Formula; Space group; System; Functional; Remark; Result
bare Cu(111) surface; -; "C atom (bonded to 3 H and C; one of 4 alike) of intact adsorbed Hf(NEtMe)4, surface coverage 0.67 nm⁻²"; r2SCAN on r2SCAN+rVV10 geometries; -; "Q_Bader of C (ground state) 0.01 e; full span of initial-state C 1s XPS shifts within the set of like atoms (highest − lowest) 0.15 eV"
indium interstitial close to the amorphous Al2O3/amorphous InGa3Zn2O8 interface; -; 4.9 Å inside a-Al2O3 from interface 2, O coordination number 5 (q = +3) and 2 (q = +1); HSE; "one site in one model; the defect moves or rebonds away from this site; this method missed its lab check"; A_iso(115In) of the atom with the highest spin population, q = +2 10553.6 MHz
an O vacancy with added H near the interface of Al2O3 on GaN(0001); -; 1.1 Å into the amorphous Al2O3 from interface 1, the Ga face, (0001), of GaN against Al2O3; HSE; "one site in one model; shallow levels aren't counted; the passivant doesn't stay bonded at the defect; includes a wider rearrangement of the stack"; "energetically favoured charge state with EF at the top of the GaN valence band 3 e; stable charge state at the CBM of GaN 1 e"
oxygen vacancy with an added nitrogen atom near the interface of amorphous SiO2 deposited on β-Ga2O3(-201); -; depth 1.0 Å in β-Ga2O3 (from interface 1); HSE; "one site in one model; the passivant doesn't stay bonded at the defect; its depth differs with its charge"; "total spin moment in charge state +5 0.00 μ_B; closest-neighbor bond length of the N atom, to O, charge state +5 1.092 Å; partial charge of the nitrogen atom from intrinsic atomic orbitals, charge state +5 0.42 e"
Ir(acac)3 adsorbed on Ir(111) precovered with 23.0 B per nm²; -; 1.61 nm² cell, acac: acetylacetonate; RPBE//rev-vdW-DF2; "the same calculation in rev-vdW-DF2 missed its lab check on clean surfaces; the layer has a lower arrangement that the search missed; the search may have missed a lower arrangement of the layer"; adsorption energy, with more negative values meaning stronger binding -0.24 eV
hydroxyl-covered monoclinic ZrO2(-111) with a bridging OH density of 4.5 × 10¹⁴ cm⁻²; -; "surface Zr atom (bonded to 8 O; 1.9 Å below the adsorbate-free surface's top heavy atom) beside intact adsorbed Si(nPr)(OMe)3, surface coverage 0.75 nm⁻²"; r2SCAN on r2SCAN+rVV10 geometries; a bond of the surface opens; "Q_Bader of Zr (ground state) 2.67 e; final-state partial charge on Zr from Bader analysis, including the charge of the core hole 2.71 e"
zirconium disilicide; Cmcm, No. 63; C at an interstitial site, another low-energy site, C with 3 Si and 2 Zr neighbors, 1.83 Å from the nearest ideal Si lattice position; r²SCAN; rough, from a coarse k-mesh; relaxation volume 11.8 Å³
bare tetragonal SrTiO3(001), TiO2-ended; -; "etch step *TiF3 + HF(g) → *TiF3-F + H (on 1 O), where F is shared with Ti, Sr and Sr (HF splitting its H-F bond; once the site has reacted with 3 HF), 1.21 nm² cell"; RPBE//r2SCAN+rVV10; not checked against measurements; reactant adsorption energy before reaction (negative means binding) -0.34 eV
SiH2Cl2 adsorbate on a clean InAs(110) substrate; -; adsorbed as the whole molecule, 0.64 per square nanometre; r2SCAN+rVV10; at best metastable, as a reacted form is lower in r2SCAN+rVV10; "shortest bond length between an Cl atom of the adsorbate and an In atom of the surface 3.13 Å; largest change in silicon-chlorine bond length on adsorption 0.017 Å; largest change in silicon-hydrogen bond length on adsorption -0.004 Å"
indium gallium zinc oxide; R3m, No. 160; K dopant on an In site, modeled as ordered, q = -2 defects at 1E20/cm³, 300 K, single-mode relaxation-time approximation, no phonon scattering by electrons or holes; PBEsol (partly with r2SCAN force constants) + T-matrix and Boltzmann transport; "the same calculation in r2SCAN missed its lab check on dopants that give free carriers; the defect's scattering is probably a little low; the real, disordered material conducts heat much less well"; "phonon frequency at 50% thermal conductivity accumulation 1.6 THz; mean free path below which phonons carry 50% of the heat 180 nm"
pre-reactive complex in the gas-phase reaction of Ti(CH3)Cl3 with CH3CH(CH3)OH forming Ti(CH3CH(CH3)O)Cl3 and CH4; -; singlet state; ωB97X-D3(BJ); -; "r_Ti–C (bond cleaved in the reaction) 2.04 Å; MBO of the Ti–C bond that breaks in the reaction 1.18; r_H–O (bond cleaved in the reaction) 0.97 Å; MBO of the H–O bond that breaks in the reaction 0.93; titanium–oxygen distance for the bond that the reaction forms 2.18 Å; MBO of the Ti–O bond that forms in the reaction 0.30"
pristine monoclinic HfO2(-111); -; "C atom (bonded to 3 H and C; one of 3 alike) of intact adsorbed dicobalt hexacarbonyl tert-butylacetylene, surface coverage 0.76 nm⁻²"; PBEsol ΔSCF on r2SCAN+rVV10 geometries; "not checked against measurements; at best metastable, as a reacted form is lower"; core-level C 1s binding-energy shift (relative to C bonded to 3 H and C in gaseous CCTBA) -1.02 eV
the gas-phase abstraction Al(CH3)3 + Br → Al(CH2)(CH3)2 + HBr; -; -; PBE0-D3(BJ)//ωB97X-D3(BJ); -; enthalpy of reaction at 298 K 41.6 kJ/mol
amorphous mixed oxide of indium, gallium and zinc in the atomic proportions 1:2:1; -; "H atom (no metal; nearest O at 2.44 and 2.65 Å; H at 0.748 Å) at an O vacancy with two H 2.4 and 2.7 Å away (charge +1; as H2; the missing O was bonded to 1 In, 1 Ga and 1 Zn; the metals nearest to the vacant site are Ga at 2.0 Å, Zn at 2.0 Å, In at 2.9 Å, Ga at 3.1 Å and Ga at 3.2 Å)"; r²SCAN; "a learned potential made the glass; this form is never the stable one in HSE06"; l = 0 component of the spin population in the atom's PAW augmentation sphere 0.011 electrons
zirconium diboride; P6/mmm, No. 191; vacancy-mediated Mg diffusion, replacing zirconium, with a zirconium-site vacancy as its partner; optB86b-vdW on r2SCAN geometries; "the same calculation in r2SCAN missed its lab check; may not be converged with the cell's size"; Ea for diffusion at constant cv 5.50 eV
cleavage of SiH2I2* into SiHI2* + H* on a Mo3Si(110) slab terminated by Si and pre-covered by 3.7 PF3 per nm²; -; A = 1.35 nm²; harmonic transition-state theory on RPBE//rev-vdW-DF2; "the layer rearranges into a higher form than its reference, and a lower one may exist; the saddle is mainly another motion than the bond's breaking"; log10(reaction probability per collision from the gas) at 300 °C, site blocking by the layer ignored -14.5
c-silicon; -; F at an interstitial site paired with a substitutional Pt atom, total magnetic moment 0 μB for q = +1 and 1 μB for q = 0, metastable configuration at q = +1; HSE06 + one-dimensional multiphonon theory; "from an extrapolated curve; other routes probably dominate; such values missed their lab check badly, and real capture can be far faster"; "direct multiphonon hole capture cross-section at 150 K, charge state 0 9.5e-23 cm²; direct multiphonon hole capture cross-section at 450 K, charge state 0 6.5e-19 cm²; direct multiphonon hole capture coefficient at 300 K for the defect in charge state 0 3.6e-13 cm³/s; thermal activation energy of σp near 300 K, hole capture by the defect in charge state 0 0.22 eV"
elementary step *Zn(C2H5) + *H → *Zn + *C2H6 over Pt(111); -; -; rev-vdW-DF2; this method puts whole depositions too far uphill; surface reaction energy ΔE, each adsorbate in its own cell -0.15 eV
ceria (CeO2); Fm-3m, No. 225; B dopant on a Ce site; HSE; -; "nearest-neighbour distance dNN of B (neighbour: O), charge +1 1.35 Å; boron displacement from the lattice site in the +1 charge state 1.28 Å"
amorphous In-Ga-Zn oxide (In:Ga:Zn = 1:1:2); -; "O atom (bonded to 1 Ga and 3 Zn; 2.92 Å from the defect) at interstitial H (charge -1; as H on metal; nearest metals Zn at 1.6 Å, Ga at 1.8 Å, Zn at 2.9 Å, Ga at 3.0 Å and Ga at 3.3 Å)"; HSE06 on r2SCAN geometries; "such values missed their lab check; a learned potential made the glass; usually not the lowest form at this charge; includes a lasting rearrangement of the glass"; ¹⁷O quadrupolar coupling constant C_Q -2.41 MHz
anatase (titanium dioxide); -; Sn dopant on a Ti site; r²SCAN; this charge state isn't settled; Bader charge on Sn for defect charge state q = +2 2.63 e
otherwise clean Ge(001)-2×1, strained by −3.0% in its plane; -; "reaction SiH3* → SiH2* + H* (decomposition of an adsorbed fragment; the group's H moves to a surface Ge atom that is three or more bonds from its site, and its Si atom bonds to a surface Ge atom that is two bonds from its site) at the two atoms of one dimer (Ge-SiH3 and Ge-H), 2.41 nm² cell"; r2SCAN+rVV10; "not checked against measurements; a state with two lone dangling bonds may have a lower, spin-polarized form"; reaction energy, E(products) − E(reactants) 0.13 eV
germanium telluride; R3m, No. 160; polar rhombohedral structure, shear along [-12-10] on (10-11), other stresses fully relaxed; r²SCAN; -; elastic strain energy per atom at a shear strain of 5.7% 10.6 meV per atom
atomic F adsorbed on Al/Rh-terminated RhAl(110) precovered with 15.8 Al per nm²; -; 1.01 nm² cell; optB88-vdW//rev-vdW-DF2; "the same calculation in rev-vdW-DF2 missed its lab check on clean surfaces; the surface itself rearranges"; "adsorption energy, with more negative values meaning stronger binding -5.75 eV; adsorption energy difference from the bare surface (positive if weaker) -0.99 eV"
zinc-blende GaP; F-43m; N on P's site next to Si on Ga's site, charge 0, spin 1/2, about Cs symmetry, nucleus: N with 1 Si at 1.83 Å and 3 Ga at 2.12 to 2.14 Å, part of the defect, 1.83 Å from the atom with the most spin; r2SCAN on HSE06 geometries; probably depends on the cell's size; "¹⁴N nuclear quadrupole coupling constant 0.54 MHz; spin density integrated over the atom's Voronoi cell 0.083 electrons"
am-Al2O3 with a surface OH concentration of 7.2 per nm²; -; "C atom (in a molecule with no bond to the surface; bonded to H, 2 C and Ru; C-C 1.44 to 1.52 Å, C-Ru 2.15 Å; one of 4 alike) of intact adsorbed (benzene)(1,3-cyclohexadiene)ruthenium, surface coverage 0.90 nm⁻²"; r2SCAN on r2SCAN+rVV10 geometries; "one small patch, and a learned potential made the glass; the surface is metastable, as it has a lower form"; "Q_Bader of C (ground state) -0.10 e; final-state partial charge on C from Bader analysis, including the charge of the core hole -1.13 e; number of electrons gained by the adsorbate on core-hole formation from Bader analysis, which overestimates the charge transfer 0.07; full span of initial-state C 1s XPS shifts within the set of like atoms (highest − lowest) 0.48 eV"
wurtzite AlN; P63mc; K on Al's site, charge -1, spin 1/2, about Cs symmetry, nucleus: N with 4 Al at 1.86 to 1.90 Å, 2.73 Å from the atom with the most spin, mean of 2 alike; r2SCAN on HSE06 geometries; in a test radical the isotropic part was over 25% off the all-electron value; "isotropic part of the nitrogen-14 hyperfine tensor 5.36 MHz; dipolar hyperfine coupling T of ¹⁴N (A∥ = A_iso + 2T) 2.87 MHz"
pentatitanium trisilicide; P63/mcm, No. 193; vacancy-mediated Nb diffusion, replacing titanium, with a titanium-site vacancy as its partner; r²SCAN; "not checked against measurements; activation energies built on it missed their lab check"; "migration barrier Em (∥ [001]) 3.18 eV; upper bound on the migration barrier for three-dimensional diffusion 3.78 eV; highest saddle-point energy for solute jumps, relative to the most stable solute–vacancy pair 2.05 eV"
rhombohedral LaAlO3; R-3c; Si on Al's site next to a vacancy of La, in its lowest form at each charge; HSE; "rough, as the host's stress is far from linear; the supercell may bias an open shell's anisotropy; not checked against measurements"; "formation energy relative to the unstrained crystal at -1.5% hydrostatic volume strain, charge -1, Fermi energy at the valence band edge -122 meV; formation energy relative to the unstrained crystal at +1.5% hydrostatic volume strain, charge -1, Fermi energy at the valence band edge 112 meV; strain-induced shift in formation energy under +2% in-plane biaxial strain on (001), q = -1, EF = E_VBM 160 meV; formation energy at -1% strain under [100] uniaxial stress relative to the unstrained crystal, charge state -1, energetically most favourable orientation, Fermi level at the valence band maximum -119 meV"
β-Si3N4(0001) terminated with 6.0 NH2 and 6.0 NH groups per nm²; -; "reaction N-H* + N-B(NH2)2* → (N)2B(NH2)* + NH3 (condensation; following N-H* + BCl3 → N-BCl2* + HCl and then N-BCl2* + NH3 → N-BCl(NH2)* + HCl and then N-BCl(NH2)* + NH3 → N-B(NH2)2* + HCl; the grafted B is bonded to one NH of the surface), simulation cell of area 1.50 nm²"; HSE06-D3(BJ)//r2SCAN+rVV10; the saddle covers only part of the step; calculated band gap Eg of the thin slab with surface states at the transition-state geometry 3.80 eV
dangling orbital on arsenic back-bonded to two Ga atoms close to where Al2O3 meets the As-terminated (001) face of GaAs; -; 0.7 Å into the GaAs from interface 1, the upper As-terminated (001) face of GaAs against Al2O3, total charge 0, reaction: among the atoms of As• + NH3, a step that breaks As-As, Al-N and N-H and forms As-N, As-H and Al-N; r2SCAN + harmonic transition-state theory; "one path at one site in one model; a more direct path may be much lower; only H's modes are counted; no tunnelling; not checked against measurements"; "forward kinetic isotope effect, kH/kD, at 125 °C 6.4; forward kinetic isotope effect, kH/kD, at 400 °C 3.0; hydrogen-to-deuterium isotope effect on the backward reaction rate at 125 °C 2.3; hydrogen-to-deuterium isotope effect on the backward reaction rate at 400 °C 1.8"
amorphous In-Ga-O with In:Ga = 1:2; -; "O atom (bonded to 1 In and 2 Ga; 2.99 Å from the defect) at an O vacancy holding one H (charge +1; as H on metal; the missing O was bonded to 1 In and 2 Ga; nearest metals Ga at 1.7 Å, In at 2.0 Å, Ga at 2.6 Å, Ga at 3.3 Å and In at 3.4 Å)"; r²SCAN; "not checked against measurements; a learned potential made the glass; without the cell's charged background, about 0.2 eV higher per unit of positive charge; with the core hole its sign may differ"; "ΔEB(O 1s, initial state) with respect to the pristine-film O average 0.50 eV; initial-state ΔBE(O 1s) vs. the same atom without the defect -0.03 eV"